Calculated properties

YSc3Al4 [Im-3m] by HSE03 (remark: doubtful: it includes the strain energy of another functional's geometry) → energy of mixing from YAl and ScAl in the Pm-3m structure 30.43 meV/atom